DFT results

Ba3N8O8Si8Sr in P1, No. 1
functional: r2SCAN shifted to the HSE06 gap
photon energy hν at the 1 per micron onset of direct absorption: 6.19 eV
calculated optical absorption onset relative to Eg: 0.86 eV
photon energy hν at the 10 per micron onset of direct absorption: 7.05 eV
α_dir(589 nm): 0.00 per μm
limiting efficiency of a 0.5-micrometre-thick solar cell based on the direct absorption spectrum: 0.0 %

Br6InRb2Sc in R-3, No. 148
functional: r2SCAN+rVV10
distance to the convex hull: 36 meV atom⁻¹
E_coh: 3.47 eV atom⁻¹
crystallographic density Dx: 3.82 g/cm³

Na4CmO4 in C2/m, No. 12
functional: DFT-r2SCAN
calculated electronic band gap Eg with SOC included: 0.59 eV

BaTeS3 in Pna21
functional: r2SCAN+rVV10 shifted to the HSE06 gap
refractive index n along [100] at λ = 589 nm: 2.99
refractive index for 589 nm light polarised parallel to the b-axis: 3.04
refractive index for 589 nm light polarised parallel to the c-axis: 3.31

C16H16Cl2N4O6 in P-1, No. 2
functional: r2SCAN+rVV10
bulk elastic modulus: 16 GPa

Br3Np in P63/m, No. 176
functional: r2SCAN+rVV10
Np-site μ_spin magnitude (incl. SOC): 3.69 Bohr magnetons

In2PbSe2Te2 in Cccm, No. 66
functional: r2SCAN+rVV10
per-atom electron population of the occupied Te(5s) states: 1.7
normalized first moment of the occupied Te 5s projected density of states about the VBM: -10.38 eV
per-atom electron population of the occupied Te(5p) states: 4.3
normalized first moment of the occupied Te 5p projected density of states about the VBM: -1.81 eV
per-atom electron population of the occupied Se(4p) states: 4.6
normalized first moment of the occupied Se 4p projected density of states about the VBM: -1.94 eV

TiCu3Zn9 in C2/m
functional: DFT-r2SCAN
DOS at EF: 0.35 per eV per atom

In3Sc2 in Fdd2, No. 43
functional: DFT-r2SCAN
reflectance trough wavelength: 400 nm
R_min at the reflectivity dip: 46 %

Eu5I3O10Se2 in C2/m, No. 12
functional: DFT-r2SCAN
per-atom electron population of the occupied Eu(5d) states: 1.2
centroid of the occupied Eu 5d PDOS (EF = 0): -3.23 eV
per-atom electron population of the occupied Eu(4f) states: 6.3
centroid of the occupied Eu 4f PDOS (EF = 0): -1.17 eV
per-atom electron population of the occupied Se(4p) states: 2.1
centroid of the occupied Se 4p PDOS (EF = 0): -6.04 eV

MgPd4Zn5 in P4/mmm, No. 123
functional: DFT-r2SCAN
palladium 4d density of states at the Fermi energy per eV per palladium atom: 0.19
zinc 3d density of states at the Fermi energy per eV per zinc atom: 0.006

Sr2CaPd4Ge3 in P-4m2
functional: DFT-r2SCAN
remark: metallic, and in good metals electrons carry most of the heat
K/μ: 2.98
longitudinal speed of sound: 4.07 km s⁻¹
transverse speed of sound: 1.96 km s⁻¹
mean sound velocity vm: 2.20 km s⁻¹
θ_Debye: 237 K
minimum phonon thermal conductivity: 0.58 W/mK